Calculated properties

1. NiSbO$_{2}$ (space group C222$_{1}$): r²SCAN+U shifted to the HSE06 gap calculated absorption onset energy minus bandgap 0.01 eV, direct optical absorption onset E$_{onset}$ at 10 μm⁻¹ 1.56 eV, 589 nm absorption coefficient due to k-conserving transitions 16 per μm, maximum theoretical PV efficiency for a 0.5-micrometer-thick absorber (direct absorption only) 26.1 %
2. Mo$_{3}$Rh$_{3}$Pd$_{2}$ (space group Immm): r2SCAN meta-GGA interband contribution to ε$_{2}$ at 3 eV 26, interband contribution to ε$_{2}$ at 5 eV 7.9
3. AgMgRhCl$_{6}$ (space group P$\bar{3}$1c): r²SCAN shifted to the HSE06 gap static refractive index n(0) 2.07, ion-clamped dielectric constant 4.30, refractive index at a wavelength of 589 nm 2.19, long-wavelength refractive-index anisotropy 0.005, birefringence (λ = 589 nm) 0.001, ν$_{d}$ 9.5
4. V$_{2}$CrCoIr$_{2}$Al$_{2}$ (space group P$\bar{4}$m2): r2SCAN meta-GGA formation energy per atom -0.63 eV/atom
5. Tb$_{7}$FeI$_{12}$ (space group R$\bar{3}$): HSE06 hybrid DFT (remark: 4f levels left out) calculated energy gap 0.41 eV
6. Sc$_{4}$FeIn (space group C2/c): r2SCAN meta-GGA saturation magnetic polarisation J$_{s}$ 0.086 T, spin polarisation at the Fermi level 6 %
7. olivine lithium nickel phosphate: r²SCAN+U mean atoms-in-molecules (AIM) basin volume for Li 3.0 Å3, mean atoms-in-molecules (AIM) basin volume for Ni 9.1 Å3, mean atoms-in-molecules (AIM) basin volume for P 2.8 Å3, mean atoms-in-molecules (AIM) basin volume for O 13.4 Å3
8. RhAg4Zn5 (space group P4/mmm): r2SCAN meta-GGA elastic stiffness C11 157 GPa, elastic stiffness C12 95.7 GPa, elastic stiffness C13 107 GPa, elastic stiffness C33 124 GPa, elastic stiffness C44 68.7 GPa, elastic stiffness C66 60.3 GPa
9. SrCaZn (space group I4mm): r2SCAN meta-GGA CIE 1976 lightness 88, a* -6, b* 19, chroma C* 20
10. TaVPd (space group P4/nmm): r2SCAN meta-GGA shortest V–V bond length 2.62 Å, first-neighbor distance r(Ta–Pd) 2.68 Å
11. ZnAs2O4 (space group P42/mbc): r2SCAN meta-GGA electric field gradient (EFG) V$_{zz}$ at zinc nuclei 7.00 ×10²¹ V/m², Zn quadrupolar asymmetry parameter η$_{Q}$ 0.38, unsigned quadrupole coupling constant (QCC) of Zn 20.6 MHz, highest NQR transition frequency for Zn 6.03 MHz, electric field gradient (EFG) V$_{zz}$ at arsenic nuclei -28.4 ×10²¹ V/m², As quadrupolar asymmetry parameter η$_{Q}$ 0.13
12. Ag$_{2}$Cr$_{2}$SiS$_{6}$ (space group C2/m): HSE06 hybrid DFT calculated minimum direct band gap 2.58 eV
13. Zr$_{5}$ZnIn$_{3}$ (space group P6$_{3}$/mcm): r2SCAN meta-GGA mean atoms-in-molecules (AIM) charge on Zr 1.07 e, mean atoms-in-molecules (AIM) charge on Zn -1.04 e, mean atoms-in-molecules (AIM) charge on In -1.45 e
14. Pd$_{3}$PtAg (space group C2/m): r2SCAN meta-GGA bandgap calculated with spin–orbit coupling (SOC) 0.00 eV
15. BiNiIn$_{2}$O$_{6}$ (space group R3): r²SCAN+U PDOS(E$_{F}$) of bismuth 6s orbitals per eV per atom of Bi 0.34, PDOS(E$_{F}$) of bismuth 6p orbitals per eV per atom of Bi 0.007, PDOS(E$_{F}$) of nickel 3d orbitals per eV per atom of Ni 0.11, PDOS(E$_{F}$) of indium 5s orbitals per eV per atom of In 0.004, PDOS(E$_{F}$) of indium 5p orbitals per eV per atom of In 0.012, PDOS(E$_{F}$) of oxygen 2p orbitals per eV per atom of O 0.18
16. Sr$_{4}$Rh (space group Fdd2): r2SCAN meta-GGA first-neighbor distance r(Sr–Rh) 2.87 Å